optB88-vdW//r2SCAN+rVV10 gives Mo(CO)6 adsorbed on a full inhibitor layer of (dimethylamino)dimethyl(octyl)silane (bound by SiMe2(nOct)(NMe2) → SiC12H28N* + ½ H2; 1.1 per nm²) on bare TiN(100) (1.78 nm² cell) (remark: not checked against measurements) an adsorption energy for molecular (undissociated) adsorption, negative if favourable of -1.01 eV.
rev-vdW-DF2//r2SCAN+rVV10 predicts that Mo(CO)6 adsorbed on a full inhibitor layer of methanethiol (bound by MeSH → CH3S* + ½ H2; 8.1 per nm²), less one molecule per cell, on clean W(110) (in-plane cell area 1.48 nm²) (remark: not checked against measurements; the reference layer relaxed to a lower form) has an adsorption energy for molecular (undissociated) adsorption, negative if favourable of -0.37 eV.
r2SCAN+rVV10 gives HfCl4 adsorbed on a full inhibitor layer of benzoic acid (bound by PhCOOH + OH* → C7H5O2* + H2O; 3.4 per nm²) on amorphous SiO2 with 4.1 OH per nm² (1.45 nm² cell) (remark: not checked against measurements; one patch of a glass that a learned potential made; the slab has a lower form) an adsorption energy for molecular (undissociated) adsorption, negative if favourable of -1.02 eV.
HSE06-D3(BJ)//r2SCAN+rVV10 predicts that tetrakis(dimethylamido)hafnium adsorbed on a full inhibitor layer of octylphosphonic acid (bound by OctPO3H2 + OH* → PC8H17O3* + H* + H2O; 5.0 per nm²), less one molecule per cell, on amorphous HfO2 with 6.7 OH per nm² (1.19 nm² cell) (remark: not checked against measurements; one patch of a glass that a learned potential made; the reference layer relaxed to a lower form) has an adsorption energy for molecular (undissociated) adsorption, negative if favourable of -0.75 eV.
RPBE//r2SCAN+rVV10 predicts that (1,3-cyclohexadiene)(methylcyclopentadienyl)iridium adsorbed on bare Ru(0001) (1.01 nm² cell) (remark: not checked against measurements; crowded by its periodic images; the adsorbed molecule has a nearly broken bond) has an adsorption energy for molecular (undissociated) adsorption, negative if favourable of 0.13 eV.